First-principles data

Task: estimate the r2SCAN meta-GGA result for Li2Al(CO3)(PO4) (P21/m).
Answer: O 2p orbital occupancy per atom 5.0 and normalized first moment of the occupied O 2p projected density of states about the VBM -3.01 eV

Task: estimate the r2SCAN meta-GGA result for Au3Pd2Sr3 (Cmcm).
Answer: Pd 4d orbital occupancy per atom 9.7, occupied Pd 4d band center relative to the Fermi level -2.37 eV, Au 5d orbital occupancy per atom 9.8 and occupied Au 5d band center relative to the Fermi level -4.48 eV

Task: estimate the r²SCAN+rVV10 result for PaCe3K4S8 (R-3m).
Answer: Pa 5f orbital occupancy per atom 1.8, occupied Pa 5f band center relative to the Fermi level -1.48 eV, S 3p orbital occupancy per atom 4.8 and occupied S 3p band center relative to the Fermi level -4.05 eV

Q: What does r2SCAN meta-GGA give for GaPtMgSc (F-43m)?
A: The Ga 4p orbital occupancy per atom is 2.8 and the occupied Ga 4p band center relative to the Fermi level is -2.85 eV.

Q: What does r2SCAN meta-GGA give for Sc3Zr3IrTe2 (P-62m)?
A: The Sc 3d orbital occupancy per atom is 1.9, the occupied Sc 3d band center relative to the Fermi level is -1.54 eV, the Zr 4d orbital occupancy per atom is 3.2, the occupied Zr 4d band center relative to the Fermi level is -1.90 eV, the Ir 5d orbital occupancy per atom is 7.9 and the occupied Ir 5d band center relative to the Fermi level is -3.43 eV.

Q: What does r2SCAN meta-GGA give for PaMg3Li2Se6 (C2/m)?
A: The Pa 6d orbital occupancy per atom is 2.5, the Pa 5f orbital occupancy per atom is 1.9, the normalized first moment of the occupied Pa 5f projected density of states about the VBM is -1.10 eV, the Se 4p orbital occupancy per atom is 5.1 and the normalized first moment of the occupied Se 4p projected density of states about the VBM is -3.28 eV.

Q: What does r2SCAN meta-GGA give for Zr4N3 (I4/mmm)?
A: The Zr 4d orbital occupancy per atom is 2.6, the occupied Zr 4d band center relative to the Fermi level is -2.98 eV, the N 2p orbital occupancy per atom is 4.1 and the occupied N 2p band center relative to the Fermi level is -4.96 eV.

Q: What does r²SCAN+rVV10 give for La3BSe6 (Cmc21)?
A: The La 5d orbital occupancy per atom is 1.8, the La 4f orbital occupancy per atom is 0.2, the normalized first moment of the occupied La 4f projected density of states about the VBM is -1.16 eV, the B 2p orbital occupancy per atom is 2.3, the Se 4p orbital occupancy per atom is 4.5 and the normalized first moment of the occupied Se 4p projected density of states about the VBM is -1.98 eV.

Task: estimate the r²SCAN+rVV10 result for Sn4AgSe8 (R-3m).
Answer: Ag 4d orbital occupancy per atom 9.8, occupied Ag 4d band center relative to the Fermi level -4.31 eV, Sn 5s orbital occupancy per atom 1.4, occupied Sn 5s band center relative to the Fermi level -8.00 eV, Sn 5p orbital occupancy per atom 2.0 and Se 4p orbital occupancy per atom 4.5

Task: estimate the r2SCAN meta-GGA result for orthorhombic Re2U.
Answer: U 6d orbital occupancy per atom 3.0, occupied U 6d band center relative to the Fermi level -2.91 eV, U 5f orbital occupancy per atom 2.9, occupied U 5f band center relative to the Fermi level -0.87 eV, Re 5d orbital occupancy per atom 5.8 and occupied Re 5d band center relative to the Fermi level -2.92 eV

Task: estimate the r2SCAN meta-GGA result for CaGeP (P4/nmm).
Answer: Ge 4s orbital occupancy per atom 1.6, occupied Ge 4s band center relative to the Fermi level -8.35 eV, Ge 4p orbital occupancy per atom 2.6, P 3p orbital occupancy per atom 4.4 and occupied P 3p band center relative to the Fermi level -2.44 eV

Task: estimate the r²SCAN+rVV10 result for CrMnNa2Te4 (P2/m).
Answer: Mn 3d orbital occupancy per atom 5.4, occupied Mn 3d band center relative to the Fermi level -3.54 eV, Cr 3d orbital occupancy per atom 4.8, occupied Cr 3d band center relative to the Fermi level -2.37 eV, Te 5s orbital occupancy per atom 1.8 and occupied Te 5s band center relative to the Fermi level -11.10 eV

Q: What does r²SCAN+U+rVV10 give for MnHgK2Cl6 (P-1)?
A: The Cl 3p orbital occupancy per atom is 5.7 and the normalized first moment of the occupied Cl 3p projected density of states about the VBM is -2.45 eV.

Q: What does r2SCAN meta-GGA give for AuPd6Fe3 (P21/m)?
A: The Fe 3d orbital occupancy per atom is 6.4, the occupied Fe 3d band center relative to the Fermi level is -3.94 eV, the Pd 4d orbital occupancy per atom is 9.4, the occupied Pd 4d band center relative to the Fermi level is -3.10 eV, the Au 5d orbital occupancy per atom is 9.7 and the occupied Au 5d band center relative to the Fermi level is -4.41 eV.

Q: What does r²SCAN+rVV10 give for SnTl2NaCl5 (Cmc21)?
A: The Tl 6s orbital occupancy per atom is 2.0, the normalized first moment of the occupied Tl 6s projected density of states about the VBM is -3.50 eV, the Tl 6p orbital occupancy per atom is 0.7, the Sn 5s orbital occupancy per atom is 1.9, the normalized first moment of the occupied Sn 5s projected density of states about the VBM is -4.64 eV and the Sn 5p orbital occupancy per atom is 1.3.

Task: estimate the r²SCAN+rVV10 result for Pa3NaRb4Se8 (R-3m).
Answer: Rb 4p orbital occupancy per atom 6.0, normalized first moment of the occupied Rb 4p projected density of states about the VBM -12.43 eV, Pa 6d orbital occupancy per atom 2.3, Pa 5f orbital occupancy per atom 1.9, normalized first moment of the occupied Pa 5f projected density of states about the VBM -1.05 eV and Se 4p orbital occupancy per atom 4.7